First-principles data

We ran r2SCAN+rVV10 on a 3-atom Co cluster on bare TiC(100) (unreacted with the surface) (remark: this method missed its lab check; its magnetic state differs between methods) and found that its energy of the heaped or upright form less the flat-lying form is 1.76 eV.
We ran ωB97M-V//ωB97X-D3(BJ) on the gas-phase dissociation Si(NMe2)(OH)⁺ → Si(OH)⁺ + NMe2 (remark: not checked against measurements) and found that its dissociation energy at 0 K is 2.15 eV.
We ran r2SCAN-D4//ωB97X-D3(BJ) on the gas-phase dissociative electron attachment e⁻ + BeMe2 → BeMe⁻ + CH3 (remark: not checked against measurements) and found that its thermochemical threshold energy at 0 K is 3.27 eV.
We ran HISS on an O vacancy with added Cl near the interface of amorphous SiO2 on amorphous InGaZnO4 (6.4 Å into the amorphous InGaZnO4 from interface 1) (remark: one site in one model; not checked against measurements) and found that its binding energy (positive if bound) relative to a free Cl atom (charge +1 before and after) is 3.96 eV and its binding energy (positive if bound) relative to a free Cl atom (Fermi level at the CBM of amorphous InGaZnO4) is 3.13 eV.
When an O atom (neighbours Zn at 1.88 Å (which has 4 O), Zn at 1.98 Å (4 O), Ga at 2.09 Å (4 O), Zn at 2.10 Å (4 O); 3.03 Å from the defect) at an O vacancy (charge +1; the missing O was bonded to 1 Ga and 3 Zn; nearest metals Ga at 1.9 Å, Zn at 2.2 Å, Zn at 2.3 Å, Zn at 2.5 Å and Zn at 3.5 Å) in non-crystalline Ga-Zn oxide of metal composition Ga:Zn = 1:2 is calculated with r²SCAN (remark: not checked against measurements; a learned potential made the glass; it may ionize in a larger cell; this form is never the stable one in HSE06), the isotropic ¹⁷O hyperfine coupling is -90.0 MHz, the principal ¹⁷O hyperfine value (smallest in size) is -82.0 MHz, the principal ¹⁷O hyperfine value (middle in size) is -82.0 MHz and the principal ¹⁷O hyperfine value (largest in size) is -106 MHz.
When the aqueous equilibrium [WO2F(OH)(H2O)2] ⇌ [WO2F(OH)2(H2O)]⁻ + H⁺ is calculated with ωB97M-V/SMD//B3LYP-D4 with no outer waters and a literature proton hydration energy (remark: this method missed its lab check; the method's mean absolute error on like measurements is 4.1 log units), the pKa at 25 °C is 0.9 and the standard Gibbs energy of reaction at 25 °C is 5.2 kJ/mol.
We ran transition-state theory on HSE06-D3(BJ)//r2SCAN+rVV10 on the reaction C6H4N3* + H* → benzotriazole at a full inhibitor layer of benzotriazole (bound by benzotriazole + OH* → C6H4N3* + H2O; 2.1 per nm²) on amorphous SiO<sub>2</sub> with 4.1 OH/nm² (slab cell with a surface area of 1.45 nm²) (remark: r2SCAN+rVV10 missed its lab check on layers' densities and losses; one patch of a glass that a learned potential made; the slab has a lower form) and found that its Arrhenius activation energy of desorption of the gaseous product (250 °C) is 0.89 eV and its log10 of the rate constant of desorption of the gaseous product in s⁻¹ (250 °C) is 8.6.
When Li8Pb3 in R-3m (r2SCAN structure) is calculated with PBEsol + Boltzmann transport with a constant mean free path (remark: the same calculation in r2SCAN missed its lab check; so anisotropic that a polycrystal's value can lie far from the mean), the apparent carrier density from the size of the mean Hall coefficient at 295 K is 2.94 ×10²² cm⁻³ and the Hall mobility at 295 K per nm of mean free path is 0.897 cm²/(V s).
When H migration by the interstitial mechanism in MoP in P-6m2 (no tunneling, in the fastest direction, along [001]) is calculated with PBEsol + harmonic transition-state theory on rescaled r2SCAN geometries and vibrations (remark: not checked against measurements), the log10 of the diffusivity in m²/s (100 °C) is -22.5, the log10 of the diffusivity in m²/s (400 °C) is -15.0, the log10 of the diffusivity in m²/s (800 °C) is -11.5, the activation energy of diffusion (Arrhenius slope at 400 °C) is 1.25 eV and the log10 of the diffusion prefactor D0 in m²/s (400 °C) is -5.7.
When O vacancy in low-density a-InGaZnO<sub>4</sub> (density 5.24 g/cm³) (simulation cell of 168 atoms, sample ID 2) is calculated with r²SCAN (remark: a learned potential made the glass; not checked against measurements), the mean energy over all O sites, relative to the most stable form found (charge +2, each only locally relaxed) is 1.76 eV and the standard deviation of the energy over all O sites (charge +2, each only locally relaxed) is 0.81 eV.
We ran r2SCAN+rVV10 on the reaction PH2C(CH3)3(g) → PHC(CH3)3* + H* (dissociative adsorption) at the two atoms of one dimer (bare Si and bare Si) on Cl-terminated Si(001)-(2×1) except at the reaction site (lateral cell area of 2.36 nm²) and found that its zero-point correction to the activation barrier (from the adsorbed state) is -0.10 eV, its zero-point correction to the transition-state energy (relative to the separated reactants) is -0.06 eV, its zero-point correction to the adsorption energy before reaction is 0.05 eV and its zero-point correction to the reaction energy (from the separated reactants to the product) is 0.01 eV.
When the reaction Ti(N(CH3)2)3(NH3)(Cp)* → Ti(N(CH3)2)2(NH3)(Cp)* + N(CH3)2* on N/Ti-terminated TiN(100) is calculated with optB88-vdW//rev-vdW-DF2 (remark: the same calculation in rev-vdW-DF2 missed its lab check; only an estimate, as no saddle converged), the activation barrier from the adsorbed reactant is 1.36 eV.